Within harmonic transition-state theory on rev-vdW-DF2, cleavage of AlH2Br* into AlHBr* + H* on a D0₂₃ ZrAl3(110) slab terminated by Al (remark: this method missed its lab check on barriers) is found to have a lg(k_fwd/s⁻¹) at 200 °C of 10.0, a lg(k_fwd/s⁻¹) at 300 °C of 10.6, a lg(k_fwd/s⁻¹) at 400 °C of 11.1, a log10(k_rev/s⁻¹) at 300 °C, per site at unit coverages of 11.7 and a base-10 logarithm of the reactive sticking coefficient at 300 °C of 0.0.
Within harmonic transition-state theory on r2SCAN+rVV10//rev-vdW-DF2, the reaction Ru(acac)2(CO)2* → Ru(acac)(CO)2* + acac* on Al-terminated RuAl(100) precovered with 1.9 acac per nm² (1.61 nm² cell, acac: acetylacetonate) (remark: the same calculation in rev-vdW-DF2 missed its lab check on clean surfaces' barriers; an adsorbed state may be short-lived; the barrier may be far too high, as the path may not begin at the reactant's lowest pose; may be too fast, as any rise to the separated fragments isn't counted) is found to have a lg(k_fwd/s⁻¹) at 200 °C of -0.3, a lg(k_fwd/s⁻¹) at 300 °C of 2.2 and a lg(k_fwd/s⁻¹) at 400 °C of 3.9.
the reaction Al(C2H5)2(Cp)* → Al(C2H5)2* + (Cp)* on Al-terminated Ni2Al3(10-11) was studied in harmonic transition-state theory on optB88-vdW//rev-vdW-DF2 (remark: the same calculation in rev-vdW-DF2 missed its lab check on barriers; an adsorbate's ring lies on the surface, and has nearly left its metal; the barrier may be too low, as DFT didn't follow the whole path), where its lg(k_fwd/s⁻¹) at 200 °C equals 7.8, its lg(k_fwd/s⁻¹) at 300 °C equals 8.4 and its lg(k_fwd/s⁻¹) at 400 °C equals 8.9.
Cp–SiI2 bond breaking, cyclo[CH(SiI2)CHCHCHCH]* → (Cp)* + SiI2*, on Ni/Si-terminated NiSi (010) (lattice parameters b < a < c) was studied in harmonic transition-state theory on optB88-vdW//rev-vdW-DF2 (remark: the same calculation in rev-vdW-DF2 missed its lab check on barriers; a bond is so stretched that an adsorbate may be little more than its pieces; the barrier may be far too high, as the path may not begin at the reactant's lowest pose), where its lg(k_fwd/s⁻¹) at 200 °C equals 2.8, its lg(k_fwd/s⁻¹) at 300 °C equals 4.6 and its lg(k_fwd/s⁻¹) at 400 °C equals 5.9.
Within harmonic transition-state theory on RPBE//rev-vdW-DF2, the reaction Ni(EtCp)2* → Ni(EtCp)* + (EtCp)* on Al/Ni-terminated NiAl(110) precovered with 2.4 (EtCp) per nm² (1.64 nm² cell) (remark: the layer rearranges into a higher form than its reference, and a lower one may exist; the search may have missed a lower arrangement of the layer; DFT didn't follow the whole path; the saddle is mainly another motion than the bond's breaking; may be too fast, as any rise to the separated fragments isn't counted; the reactant is unbound in this method, so this means little) is found to have a lg(k_fwd/s⁻¹) at 200 °C of -29.7, a lg(k_fwd/s⁻¹) at 300 °C of -22.5 and a lg(k_fwd/s⁻¹) at 400 °C of -17.5.
the dissociation of NbI5* into NbI4* and I* on the Si-terminated NbSi2(10-12) surface precovered with 13.7 Si atoms/nm² (lateral cell area: 1.53 nm²) was studied in harmonic transition-state theory on rev-vdW-DF2 (remark: this method missed its lab check on clean surfaces' barriers; the surface itself rearranges; the layer has a lower arrangement that the search missed; the barrier may be too high, as the path starts above the reactants' lowest state; no saddle was found on the path; may be too fast, as any rise to the separated fragments isn't counted), where its lg(k_fwd/s⁻¹) at 200 °C equals 10.4, its lg(k_fwd/s⁻¹) at 300 °C equals 11.1 and its lg(k_fwd/s⁻¹) at 400 °C equals 11.6.
Within harmonic transition-state theory on rev-vdW-DF2, the reaction Cu(iPr-amd)* → Cu(CH3CH(CH2)NC(CH3)NCH(CH3)CH3)* + H* on Al-terminated θ-CuAl2(001) precovered with 16.4 H per nm² (1.83 nm² cell, iPr-amd: N,N'-diisopropylacetamidinate) (remark: this method missed its lab check on clean surfaces' barriers; the surface itself rearranges; the layer rearranges into a higher form than its reference, and a lower one may exist; may include a further rebuilding of the surface; may be too fast, as any rise to the separated fragments isn't counted) is found to have a lg(k_fwd/s⁻¹) at 200 °C of -6.2, a lg(k_fwd/s⁻¹) at 300 °C of -2.9 and a lg(k_fwd/s⁻¹) at 400 °C of -0.7.
the reaction Ru(acac)2(CO)2* → Ru(CH3C(O)CHC(CH2)O)(acac)(CO)2* + H* on Ru(0001) precovered with 5.0 CH3 per nm² (1.59 nm² cell, acac: acetylacetonate) was studied in harmonic transition-state theory on r2SCAN+rVV10//rev-vdW-DF2 (remark: the same calculation in rev-vdW-DF2 missed its lab check on clean surfaces' barriers; may be too fast, as any rise to the separated fragments isn't counted), where its lg(k_fwd/s⁻¹) at 200 °C equals 13.0, its lg(k_fwd/s⁻¹) at 300 °C equals 13.1 and its lg(k_fwd/s⁻¹) at 400 °C equals 13.1.
Within harmonic transition-state theory on optB88-vdW//rev-vdW-DF2, the elementary step RhF6* → RhF5* + F* on CH3-covered Rh(111) with 6.0 preadsorbed CH3 per nm² (lateral cell area: 1.01 nm²) (remark: the same calculation in rev-vdW-DF2 missed its lab check on clean surfaces' barriers; the search may have missed a lower arrangement of the layer; may be too fast, as any rise to the separated fragments isn't counted) is found to have a lg(k_fwd/s⁻¹) at 200 °C of 6.1, a lg(k_fwd/s⁻¹) at 300 °C of 7.2 and a lg(k_fwd/s⁻¹) at 400 °C of 8.0.
CH3OH* dissociation to CH3O* + H* on F/Mo(321) with 10.8 F atoms/nm² (lateral cell area: 1.11 nm²) was studied in harmonic transition-state theory on optB88-vdW//rev-vdW-DF2 (remark: the same calculation in rev-vdW-DF2 missed its lab check on clean surfaces' barriers), where its lg(k_fwd/s⁻¹) at 200 °C equals 8.6, its lg(k_fwd/s⁻¹) at 300 °C equals 9.5, its lg(k_fwd/s⁻¹) at 400 °C equals 10.1 and its log10(k_rev/s⁻¹) at 300 °C, per site at unit coverages equals 1.9.
CH3CHC(ads) → CH2CHC(ads) + H(ads) on tetragonal MoSi2(110) (Mo/Si termination) was studied in harmonic transition-state theory on RPBE//rev-vdW-DF2, where its lg(k_fwd/s⁻¹) at 200 °C equals 2.9, its lg(k_fwd/s⁻¹) at 300 °C equals 4.5, its lg(k_fwd/s⁻¹) at 400 °C equals 5.7 and its log10(k_rev/s⁻¹) at 300 °C, per site at unit coverages equals 6.6.
Within harmonic transition-state theory on r2SCAN+rVV10//rev-vdW-DF2, the step TiBr4* + SiI3* → TiBr3* + SiBrI3* on the Si-terminated (021) facet of C49-TiSi2 (axes a < c < b) (remark: the same calculation in rev-vdW-DF2 missed its lab check on barriers; an adsorbed state has a lower form, perhaps behind a barrier; the surface itself rearranges; an adsorbate has partly split; close to its periodic image, so may depend on the cell's size; only an estimate, as no saddle converged; further bonds break past the saddle) is found to have a log10 of the forward reaction rate per site in s⁻¹ at unit coverages and 200 °C of 4.0, a log10 of the forward reaction rate per site in s⁻¹ at unit coverages and 300 °C of 5.4 and a log10 of the forward reaction rate per site in s⁻¹ at unit coverages and 400 °C of 6.4.
Within harmonic transition-state theory on r2SCAN+rVV10//rev-vdW-DF2, the surface reaction CpAl(N(CH3)2)2(ads) → Al(N(CH3)2)2(ads) + Cp(ads) on Al/Ir-terminated IrAl(110) (remark: the same calculation in rev-vdW-DF2 missed its lab check on barriers; an adsorbate's ring lies on the surface, and has nearly left its metal; the barrier may be too low, as DFT didn't follow the whole path) is found to have a lg(k_fwd/s⁻¹) at 200 °C of 7.0, a lg(k_fwd/s⁻¹) at 300 °C of 8.2 and a lg(k_fwd/s⁻¹) at 400 °C of 9.0.
the reaction of adsorbed NH with adsorbed O to form adsorbed OH and adsorbed N on platinum (111) was studied in harmonic transition-state theory on RPBE//rev-vdW-DF2, where its log10 of the forward reaction rate per site in s⁻¹ at unit coverages and 200 °C equals -1.5, its log10 of the forward reaction rate per site in s⁻¹ at unit coverages and 300 °C equals 1.1, its log10 of the forward reaction rate per site in s⁻¹ at unit coverages and 400 °C equals 2.9 and its log10(k_rev/s⁻¹) at 300 °C, per site at unit coverages equals 2.8.
Within harmonic transition-state theory on r2SCAN+rVV10//rev-vdW-DF2, the reaction Cu(CH3C(O)CHC(CH2)O)(acac)* → Cu(acac)* + CH3C(O)CHC(CH2)O* on Al/Cu-terminated η2-CuAl(001) (axes b < c < a) (acac: acetylacetonate) (remark: the same calculation in rev-vdW-DF2 missed its lab check on barriers) is found to have a lg(k_fwd/s⁻¹) at 200 °C of -1.7, a lg(k_fwd/s⁻¹) at 300 °C of 1.0, a lg(k_fwd/s⁻¹) at 400 °C of 2.8 and a log10(k_rev/s⁻¹) at 300 °C, per site at unit coverages of -3.2.
Within harmonic transition-state theory on optB88-vdW//rev-vdW-DF2, the reaction Ir(C2H4)2(Cp)* → Ir(cyclo[CCHCHCHCH])(C2H4)2* + H* on Ir(111) precovered with 1.2 (Cp) per nm² (1.61 nm² cell) (remark: the same calculation in rev-vdW-DF2 missed its lab check on clean surfaces' barriers; may be too fast, as any rise to the separated fragments isn't counted) is found to have a lg(k_fwd/s⁻¹) at 200 °C of 9.6, a lg(k_fwd/s⁻¹) at 300 °C of 10.1 and a lg(k_fwd/s⁻¹) at 400 °C of 10.4.
the reaction SiCl3F* → SiCl2F* + Cl* on Si-terminated ZrSi2(021) (axes c < a < b) was studied in harmonic transition-state theory on optB88-vdW//rev-vdW-DF2 (remark: the same calculation in rev-vdW-DF2 missed its lab check on barriers; DFT didn't follow the whole path), where its lg(k_fwd/s⁻¹) at 200 °C equals 9.4, its lg(k_fwd/s⁻¹) at 300 °C equals 9.9, its lg(k_fwd/s⁻¹) at 400 °C equals 10.2, its log10(k_rev/s⁻¹) at 300 °C, per site at unit coverages equals -2.9 and its base-10 logarithm of the reactive sticking coefficient at 300 °C equals -2.6.
Si3H8(ads) → SiH3SiH2(ads) + SiH3(ads) on Si-terminated WSi2(112) (tetragonal phase) precovered with 14.5×10¹⁴ Si atoms/cm² (lateral cell area: 1.24 nm²) was studied in harmonic transition-state theory on r2SCAN+rVV10//rev-vdW-DF2 (remark: the same calculation in rev-vdW-DF2 missed its lab check on clean surfaces' barriers; the surface itself rearranges; the layer rearranges into a lower form than its reference; an adsorbed state may be short-lived; the search may have missed a lower arrangement of the layer), where its lg(k_fwd/s⁻¹) at 200 °C equals 1.4, its lg(k_fwd/s⁻¹) at 300 °C equals 3.1 and its lg(k_fwd/s⁻¹) at 400 °C equals 4.4.
Within harmonic transition-state theory on r2SCAN+rVV10//rev-vdW-DF2, the reaction HfCpCl3* → HfCl3* + (Cp)* on Si-terminated HfSi(210) (axes b < c < a) (remark: the same calculation in rev-vdW-DF2 missed its lab check on barriers; DFT didn't follow the whole path) is found to have a lg(k_fwd/s⁻¹) at 200 °C of 5.1, a lg(k_fwd/s⁻¹) at 300 °C of 6.6, a lg(k_fwd/s⁻¹) at 400 °C of 7.6, a log10(k_rev/s⁻¹) at 300 °C, per site at unit coverages of 5.3 and a base-10 logarithm of the reactive sticking coefficient at 300 °C of 0.0.
Within harmonic transition-state theory on optB88-vdW//rev-vdW-DF2, the reaction ScCp2Cl* → ScCp2* + Cl* on Al/Sc-terminated Al3Sc(111) precovered with 10.3 Sc per nm² (lateral cell area: 2.03 nm²) (remark: the same calculation in rev-vdW-DF2 missed its lab check on clean surfaces' barriers; the program warned about an electronic state; an adsorbed state may be short-lived; it may split as it lands; may be too fast, as any rise to the separated fragments isn't counted) is found to have a lg(k_fwd/s⁻¹) at 200 °C of 11.4, a lg(k_fwd/s⁻¹) at 300 °C of 11.6 and a lg(k_fwd/s⁻¹) at 400 °C of 11.8.
Within harmonic transition-state theory on rev-vdW-DF2, the reaction HCl* → Cl* + H* on Al/Rh-terminated RhAl(110) precovered with 8.9 O per nm² (1.01 nm² cell) (remark: this method missed its lab check on clean surfaces' barriers; the surface itself rearranges; an adsorbed state may be short-lived; only a state on top of the layer, and a chemisorbed one may have been missed; the saddle has no imaginary mode on a rigid slab; may include a further rebuilding of the surface) is found to have a lg(k_fwd/s⁻¹) at 200 °C of 11.9, a lg(k_fwd/s⁻¹) at 300 °C of 11.9 and a lg(k_fwd/s⁻¹) at 400 °C of 11.9.
the reaction Rh(CH2CHCH2)(CO)* → Rh(CH2CHCH2)* + CO* on Si-terminated MnP-type RhSi(011) (b < a < c) with 15.2 Si per nm² preadsorbed (lateral cell area: 1.58 nm²) was studied in harmonic transition-state theory on optB88-vdW//rev-vdW-DF2 (remark: the same calculation in rev-vdW-DF2 missed its lab check on clean surfaces' barriers; the surface itself rearranges), where its lg(k_fwd/s⁻¹) at 200 °C equals 10.2, its lg(k_fwd/s⁻¹) at 300 °C equals 10.8, its lg(k_fwd/s⁻¹) at 400 °C equals 11.3 and its log10(k_rev/s⁻¹) at 300 °C, per site at unit coverages equals 9.3.